Simulation summary

crystal & space group & case & method & remark & E_f [eV] \\
\hline
YbCrO3 & Pnma & neutral Li interstitial, 40-atom cell, from the pure elements & PBEsol & - & 1.55 \\
CaZn₁₁ & I4₁/amd & neutral V(Zn) defect (site 1 of 3), 24-atom simulation cell, Ca-rich chemical potentials & PBEsol & - & 0.62 \\
PdIn₆ & P4/mmm & neutral In(Pd) defect, 28-atom simulation cell, Pd-rich chemical potentials & r²SCAN+D3(BJ)-ATM+SOC & doubtful: it includes the strain energy of another functional's geometry & 1.54 \\
Pd6AuSn12 & R-3 & neutral Au-on-Pd antisite, 38-atom cell, from the pure elements & HSE06 & doubtful: it includes the strain energy of another functional's geometry & 0.98 \\